DFT results

Calculations on C13H13NO5 (Pc, no. 7) with r2SCAN+rVV10 yield a nitrogen 2p occupation number per atom of 2.9 and a barycentre of the filled part of the N 2p band referenced to the valence band edge E_v of -6.21 eV.

With DFT (r2SCAN), we obtain for Sc4CSe3 (I4/mmm, no. 139) a scandium 3d occupation number per atom of 1.9, an occupied Sc 3d band centre relative to E_F of -3.31 eV, a carbon 2p occupation number per atom of 3.5, an occupied C 2p band centre relative to E_F of -2.43 eV, a selenium 4p occupation number per atom of 4.8 and an occupied Se 4p band centre relative to E_F of -5.05 eV.

With DFT (r2SCAN), we obtain for YSc4In5 (P4/mmm) an indium 5p occupation number per atom of 2.4 and an occupied In 5p band centre relative to E_F of -2.49 eV.

Calculations on MnLaGe3 (I4mm, no. 107) with DFT (r2SCAN) yield a germanium 4s occupation number per atom of 1.5, an occupied Ge 4s band centre relative to E_F of -8.46 eV, a germanium 4p occupation number per atom of 2.7 and an occupied Ge 4p band centre relative to E_F of -3.05 eV.

Calculations on PbLiCsCl4 (P2_1/m, no. 11) with r2SCAN+rVV10 yield a cesium 5p occupation number per atom of 6.0, a barycentre of the filled part of the Cs 5p band referenced to the valence band edge E_v of -6.38 eV, a lead 6s occupation number per atom of 2.0, a barycentre of the filled part of the Pb 6s band referenced to the valence band edge E_v of -5.78 eV, a lead 6p occupation number per atom of 1.2 and a chlorine 3p occupation number per atom of 5.6.

With r2SCAN+rVV10, we obtain for SbSeF (P3m1, no. 156) an antimony 5s occupation number per atom of 1.9, a barycentre of the filled part of the Sb 5s band referenced to the valence band edge E_v of -7.67 eV, an antimony 5p occupation number per atom of 1.8, a barycentre of the filled part of the Sb 5p band referenced to the valence band edge E_v of -3.61 eV, a selenium 4p occupation number per atom of 4.4 and a barycentre of the filled part of the Se 4p band referenced to the valence band edge E_v of -2.48 eV.

With r2SCAN+rVV10, we obtain for PtAg2F6 (R-3, no. 148) a silver 4d occupation number per atom of 9.9, a barycentre of the filled part of the Ag 4d band referenced to the valence band edge E_v of -0.57 eV, a platinum 5d occupation number per atom of 7.4, a barycentre of the filled part of the Pt 5d band referenced to the valence band edge E_v of -3.81 eV, a fluorine 2p occupation number per atom of 5.6 and a barycentre of the filled part of the F 2p band referenced to the valence band edge E_v of -4.20 eV.

Calculations on Co2ScGe2 (I4/mmm, no. 139) with DFT (r2SCAN) yield a germanium 4p occupation number per atom of 3.1 and an occupied Ge 4p band centre relative to E_F of -3.95 eV.

With DFT (r2SCAN), we obtain for CaLaIn2 (Fm-3m) an indium 5p occupation number per atom of 2.3 and an occupied In 5p band centre relative to E_F of -1.59 eV.

Calculations on SnIrNi2 (P4/mmm, no. 123) with DFT (r2SCAN) yield a nickel 3d occupation number per atom of 8.8, an occupied Ni 3d band centre relative to E_F of -1.86 eV, an iridium 5d occupation number per atom of 8.2, an occupied Ir 5d band centre relative to E_F of -2.87 eV, a tin 5s occupation number per atom of 1.4 and an occupied Sn 5s band centre relative to E_F of -8.61 eV.

Calculations on Sr3Pd4Ge2 (C2/m) with DFT (r2SCAN) yield a palladium 4d occupation number per atom of 9.5, an occupied Pd 4d band centre relative to E_F of -3.04 eV, a germanium 4s occupation number per atom of 1.6, an occupied Ge 4s band centre relative to E_F of -8.66 eV, a germanium 4p occupation number per atom of 3.3 and an occupied Ge 4p band centre relative to E_F of -2.75 eV.

Calculations on TeCl4 (tellurium(IV) chloride) (C2/c, no. 15) with r2SCAN+rVV10 yield a tellurium 5s occupation number per atom of 1.9, a barycentre of the filled part of the Te 5s band referenced to the valence band edge E_v of -10.67 eV, a tellurium 5p occupation number per atom of 2.6, a chlorine 3p occupation number per atom of 5.3 and a barycentre of the filled part of the Cl 3p band referenced to the valence band edge E_v of -1.97 eV.

Calculations on Hg3GeTe2F6 (C2/m, no. 12) with r2SCAN+rVV10 yield a mercury 5d occupation number per atom of 9.9, a barycentre of the filled part of the Hg 5d band referenced to the valence band edge E_v of -5.54 eV, a germanium 4s occupation number per atom of 0.5, a barycentre of the filled part of the Ge 4s band referenced to the valence band edge E_v of -7.90 eV, a germanium 4p occupation number per atom of 0.7 and a barycentre of the filled part of the Ge 4p band referenced to the valence band edge E_v of -5.00 eV.

Calculations on NpRbS2 (P6_3/mmc, no. 194) with r2SCAN+rVV10 yield a rubidium 4p occupation number per atom of 6.0, a barycentre of the filled part of the Rb 4p band referenced to the valence band edge E_v of -12.02 eV, a neptunium 6d occupation number per atom of 1.9, a neptunium 5f occupation number per atom of 4.2, a barycentre of the filled part of the Np 5f band referenced to the valence band edge E_v of -0.69 eV and a sulfur 3p occupation number per atom of 4.8.

With DFT (r2SCAN), we obtain for AlSc4Ge7 (I-4m2, no. 119) a scandium 3d occupation number per atom of 2.0, an occupied Sc 3d band centre relative to E_F of -1.90 eV, an aluminum 3p occupation number per atom of 2.0, an occupied Al 3p band centre relative to E_F of -3.85 eV, a germanium 4s occupation number per atom of 1.4 and an occupied Ge 4s band centre relative to E_F of -8.30 eV.

Calculations on C16H12N6Pd (P2_1/c, no. 14) with r2SCAN+rVV10 yield a palladium 4d occupation number per atom of 8.7, a barycentre of the filled part of the Pd 4d band referenced to the valence band edge E_v of -1.85 eV, a carbon 2p occupation number per atom of 2.8, a barycentre of the filled part of the C 2p band referenced to the valence band edge E_v of -5.26 eV, a nitrogen 2p occupation number per atom of 3.4 and a barycentre of the filled part of the N 2p band referenced to the valence band edge E_v of -4.59 eV.

Calculations on Mg2GaSbN4 (Pmn21) with DFT (r2SCAN) yield a gallium 4s occupation number per atom of 0.8, a barycentre of the filled part of the Ga 4s band referenced to the valence band edge E_v of -7.75 eV, a gallium 4p occupation number per atom of 1.0, a barycentre of the filled part of the Ga 4p band referenced to the valence band edge E_v of -3.11 eV, an antimony 5s occupation number per atom of 1.1 and a barycentre of the filled part of the Sb 5s band referenced to the valence band edge E_v of -10.34 eV.

With r2SCAN+rVV10, we obtain for C3H7N5O6 (P-1, no. 2) a carbon 2p occupation number per atom of 1.8, a barycentre of the filled part of the C 2p band referenced to the valence band edge E_v of -6.09 eV, a hydrogen 1s occupation number per atom of 0.4, a barycentre of the filled part of the H 1s band referenced to the valence band edge E_v of -8.02 eV, an oxygen 2p occupation number per atom of 4.6 and a barycentre of the filled part of the O 2p band referenced to the valence band edge E_v of -3.49 eV.

With DFT (r2SCAN), we obtain for InScFr2F6 (Fm-3m, no. 225) a fluorine 2p occupation number per atom of 5.7 and a barycentre of the filled part of the F 2p band referenced to the valence band edge E_v of -3.64 eV.

Calculations on C12H12N2O2S2 (P2_1/c, no. 14) with r2SCAN+rVV10 yield a nitrogen 2p occupation number per atom of 2.4, a barycentre of the filled part of the N 2p band referenced to the valence band edge E_v of -6.84 eV, a sulfur 3p occupation number per atom of 3.8 and a barycentre of the filled part of the S 3p band referenced to the valence band edge E_v of -3.14 eV.

With r2SCAN+rVV10, we obtain for PaZn2Br8 (C2/m, no. 12) a zinc 3d occupation number per atom of 10, a barycentre of the filled part of the Zn 3d band referenced to the valence band edge E_v of -7.71 eV, a protactinium 6d occupation number per atom of 2.3, a protactinium 5f occupation number per atom of 1.9, a barycentre of the filled part of the Pa 5f band referenced to the valence band edge E_v of -1.26 eV and a bromine 4p occupation number per atom of 5.4.

Calculations on Zn2RuLa (P2_1/m, no. 11) with DFT (r2SCAN) yield a zinc 3d occupation number per atom of 10 and an occupied Zn 3d band centre relative to E_F of -7.11 eV.

With DFT (r2SCAN), we obtain for GeS (germanium(II) sulfide) (P2_12_12_1, no. 19) a germanium 4s occupation number per atom of 1.8, a barycentre of the filled part of the Ge 4s band referenced to the valence band edge E_v of -6.53 eV, a germanium 4p occupation number per atom of 1.9, a sulfur 3p occupation number per atom of 4.5 and a barycentre of the filled part of the S 3p band referenced to the valence band edge E_v of -3.27 eV.

With DFT (r2SCAN), we obtain for Au5MgBaSi2 (P4/mmm, no. 123) a barium 5p occupation number per atom of 6.0, an occupied Ba 5p band centre relative to E_F of -14.21 eV, a gold 5d occupation number per atom of 9.7, an occupied Au 5d band centre relative to E_F of -5.00 eV, a silicon 3p occupation number per atom of 3.4 and an occupied Si 3p band centre relative to E_F of -3.56 eV.

Calculations on SnTiO4 (I-4m2, no. 119) with DFT (r2SCAN) yield a titanium 3d occupation number per atom of 1.9, a barycentre of the filled part of the Ti 3d band referenced to the valence band edge E_v of -2.89 eV, a tin 5s occupation number per atom of 0.6, a barycentre of the filled part of the Sn 5s band referenced to the valence band edge E_v of -6.33 eV, a tin 5p occupation number per atom of 0.8 and a barycentre of the filled part of the Sn 5p band referenced to the valence band edge E_v of -3.92 eV.

With DFT (r2SCAN), we obtain for BaPdZn (P213) a barium 5p occupation number per atom of 6.0, an occupied Ba 5p band centre relative to E_F of -14.15 eV, a palladium 4d occupation number per atom of 9.7, an occupied Pd 4d band centre relative to E_F of -3.02 eV, a zinc 3d occupation number per atom of 10 and an occupied Zn 3d band centre relative to E_F of -7.26 eV.

With r2SCAN+rVV10, we obtain for MoWTe2Se2 (P3m1, no. 156) a tellurium 5p occupation number per atom of 4.1, a barycentre of the filled part of the Te 5p band referenced to the valence band edge E_v of -3.27 eV, a selenium 4p occupation number per atom of 4.2 and a barycentre of the filled part of the Se 4p band referenced to the valence band edge E_v of -3.91 eV.

Calculations on Al2Ta (Pnma, no. 62) with DFT (r2SCAN) yield a tantalum 5d occupation number per atom of 4.3, an occupied Ta 5d band centre relative to E_F of -2.55 eV, an aluminum 3p occupation number per atom of 2.1 and an occupied Al 3p band centre relative to E_F of -4.07 eV.

Calculations on RhRuZr2 (P4/mmm, no. 123) with DFT (r2SCAN) yield a zirconium 4d occupation number per atom of 2.9, an occupied Zr 4d band centre relative to E_F of -3.12 eV, a ruthenium 4d occupation number per atom of 7.4, an occupied Ru 4d band centre relative to E_F of -2.90 eV, a rhodium 4d occupation number per atom of 8.3 and an occupied Rh 4d band centre relative to E_F of -3.38 eV.

Calculations on Zn2PI (I-42d, no. 122) with r2SCAN+rVV10 yield a zinc 3d occupation number per atom of 10, a barycentre of the filled part of the Zn 3d band referenced to the valence band edge E_v of -6.52 eV, a phosphorus 3p occupation number per atom of 4.7, a barycentre of the filled part of the P 3p band referenced to the valence band edge E_v of -2.00 eV, an iodine 5p occupation number per atom of 5.6 and a barycentre of the filled part of the I 5p band referenced to the valence band edge E_v of -2.88 eV.

With DFT (r2SCAN), we obtain for InNiGe (F-43m, no. 216) a nickel 3d occupation number per atom of 8.9, an occupied Ni 3d band centre relative to E_F of -2.02 eV, an indium 5s occupation number per atom of 1.1, an occupied In 5s band centre relative to E_F of -6.00 eV, an indium 5p occupation number per atom of 1.9 and an occupied In 5p band centre relative to E_F of -4.32 eV.

With DFT (r2SCAN), we obtain for Ru2Y3Si4 (C2/m, no. 12) an yttrium 4d occupation number per atom of 2.1, an occupied Y 4d band centre relative to E_F of -2.53 eV, a ruthenium 4d occupation number per atom of 7.5, an occupied Ru 4d band centre relative to E_F of -2.67 eV, a silicon 3p occupation number per atom of 2.8 and an occupied Si 3p band centre relative to E_F of -3.18 eV.